Computed values

| Compound | Space group | System | Method | Remark | Result |
|---|---|---|---|---|---|
| 4H-silicon carbide | P63mc | Te at the C position (Te_C), 4H structure, k site of the C sublattice, defect charge +2, 1e20 defects per cm³, phonon-carrier scattering excluded | HSE06 (partly with r2SCAN force constants) + T-matrix and Boltzmann transport | the same calculation in r2SCAN missed its lab check on dopants that give free carriers; from a small supercell, whose images affect the defect strongly | mean phonon-defect scattering rate at 2 THz (mass perturbation only) 1.6 ns⁻¹; mean phonon-defect scattering rate at 3 THz (mass perturbation only) 14 ns⁻¹; mean phonon-defect scattering rate at 4 THz (mass perturbation only) 110 ns⁻¹; mean phonon-defect scattering rate at 6 THz (mass perturbation only) 280 ns⁻¹; mean phonon-defect scattering rate at 8 THz (mass perturbation only) 76 ns⁻¹; mean phonon-defect scattering rate at 12 THz (mass perturbation only) 77 ns⁻¹ |
| MgO (magnesium oxide) | - | Na at the Mg position (Na_Mg), 1E20 defects/cc, defect charge -1, free-carrier scattering off | r2SCAN + T-matrix and Boltzmann transport | this method missed its lab check on dopants that give free carriers | mean phonon-defect scattering rate at 2 THz (mass perturbation only) 0.00026 ns⁻¹; mean phonon-defect scattering rate at 3 THz (mass perturbation only) 0.0014 ns⁻¹; mean phonon-defect scattering rate at 4 THz (mass perturbation only) 0.0050 ns⁻¹; mean phonon-defect scattering rate at 6 THz (mass perturbation only) 0.036 ns⁻¹; mean phonon-defect scattering rate at 8 THz (mass perturbation only) 0.34 ns⁻¹; mean phonon-defect scattering rate at 12 THz (mass perturbation only) 0.37 ns⁻¹ |
| c-boron phosphide | - | O at the P position (O_P), 1E20 defects/cc, defect charge +1, free-carrier scattering off | HSE06 (partly with r2SCAN force constants) + T-matrix and Boltzmann transport | the same calculation in r2SCAN missed its lab check on dopants that give free carriers | mean phonon-defect scattering rate at 1.5 THz (mass perturbation only) 0.0077 ns⁻¹; mean phonon-defect scattering rate at 2 THz (mass perturbation only) 0.024 ns⁻¹; mean phonon-defect scattering rate at 3 THz (mass perturbation only) 0.13 ns⁻¹; mean phonon-defect scattering rate at 4 THz (mass perturbation only) 0.41 ns⁻¹; mean phonon-defect scattering rate at 6 THz (mass perturbation only) 2.5 ns⁻¹; mean phonon-defect scattering rate at 8 THz (mass perturbation only) 12 ns⁻¹ |
| rhombohedral ZnInGaO4 (indium gallium zinc oxide) | R3m | P at the In position (P_In), ordered structure, +2 charge state, defect concentration 1×10²⁰ cm⁻³, electron-phonon scattering neglected | r2SCAN + T-matrix and Boltzmann transport | this method missed its lab check on dopants that give free carriers; the real, disordered material conducts heat much less well | mean phonon-defect scattering rate at 0.5 THz (mass perturbation only) 0.0080 ns⁻¹; mean phonon-defect scattering rate at 1 THz (mass perturbation only) 0.12 ns⁻¹; mean phonon-defect scattering rate at 1.5 THz (mass perturbation only) 0.59 ns⁻¹; mean phonon-defect scattering rate at 2 THz (mass perturbation only) 1.3 ns⁻¹; mean phonon-defect scattering rate at 3 THz (mass perturbation only) 12 ns⁻¹; mean phonon-defect scattering rate at 4 THz (mass perturbation only) 23 ns⁻¹ |
| AlSb (aluminum antimonide) | - | Zn at the Al position (Zn_Al), 1E20 defects/cc, defect charge -1, free-carrier scattering off | PBEsol (partly with r2SCAN force constants) + T-matrix and Boltzmann transport | the same calculation in r2SCAN missed its lab check on dopants that give free carriers | mean phonon-defect scattering rate at 0.5 THz (mass perturbation only) 0.0087 ns⁻¹; mean phonon-defect scattering rate at 1 THz (mass perturbation only) 0.23 ns⁻¹; mean phonon-defect scattering rate at 1.5 THz (mass perturbation only) 4.3 ns⁻¹; mean phonon-defect scattering rate at 2 THz (mass perturbation only) 7.2 ns⁻¹; mean phonon-defect scattering rate at 3 THz (mass perturbation only) 1.8 ns⁻¹ |
| InP (indium phosphide) | - | Ru at the In position (Ru_In), 1E20 defects/cc, defect charge +1, free-carrier scattering off | HSE06 (partly with r2SCAN force constants) + T-matrix and Boltzmann transport | the same calculation in r2SCAN missed its lab check on dopants that give free carriers; from a small supercell, whose images affect the defect strongly | mean phonon-defect scattering rate at 0.5 THz (mass perturbation only) 0.00066 ns⁻¹; mean phonon-defect scattering rate at 1 THz (mass perturbation only) 0.014 ns⁻¹; mean phonon-defect scattering rate at 1.5 THz (mass perturbation only) 0.14 ns⁻¹; mean phonon-defect scattering rate at 2 THz (mass perturbation only) 1.2 ns⁻¹; mean phonon-defect scattering rate at 3 THz (mass perturbation only) 2.7 ns⁻¹ |
| rutile SnO2 | P42/mnm | H on O's site, charge +1, no free-carrier scattering, 1e20 defects/cm³ | HSE06 (partly with r2SCAN force constants) + T-matrix and Boltzmann transport | the same calculation in r2SCAN missed its lab check on dopants that give free carriers | mean phonon-defect scattering rate at 1.5 THz (mass perturbation only) 0.010 ns⁻¹; mean phonon-defect scattering rate at 2 THz (mass perturbation only) 0.030 ns⁻¹; mean phonon-defect scattering rate at 3 THz (mass perturbation only) 0.11 ns⁻¹; mean phonon-defect scattering rate at 4 THz (mass perturbation only) 0.38 ns⁻¹; mean phonon-defect scattering rate at 6 THz (mass perturbation only) 3.9 ns⁻¹; mean phonon-defect scattering rate at 8 THz (mass perturbation only) 12 ns⁻¹ |
| beta-silicon nitride | P63/m | As at the N position (As_N), N(6h) site, q = 0, As relaxed off-center, defect concentration 1×10²⁰ cm⁻³ | PBEsol (partly with r2SCAN force constants) + T-matrix and Boltzmann transport | the same calculation in r2SCAN missed its lab check; this method makes the pure crystal's conductivity far too high | mean phonon-defect scattering rate at 2 THz (mass perturbation only) 1.1 ns⁻¹; mean phonon-defect scattering rate at 3 THz (mass perturbation only) 15 ns⁻¹; mean phonon-defect scattering rate at 4 THz (mass perturbation only) 130 ns⁻¹; mean phonon-defect scattering rate at 6 THz (mass perturbation only) 100 ns⁻¹; mean phonon-defect scattering rate at 8 THz (mass perturbation only) 71 ns⁻¹; mean phonon-defect scattering rate at 12 THz (mass perturbation only) 52 ns⁻¹ |